First-principles data

| Crystal | Case | Theory | Remark | Quadrupole coupling C_Q of ⁶⁷Zn [MHz] |
|---|---|---|---|---|
| amorphous InGaZnO4 of low density (5.24 g/cm³) | Zn atom (bonded to 4 O at 1.96 to 2.08 Å), defect-free, quenched sample 8 | HSE06 on r²SCAN geometries | such values missed their lab check; a learned potential made the glass | 23.7 |